HSE06 predicts that interstitial Ta in rhombohedral lead zirconium titanium oxide Pb2ZrTiO6 [R3m] (remark: the guest may have taken a host atom's site; this charge state isn't settled) has a shortest Ta–O bond length, q = +1 of 1.91 Å.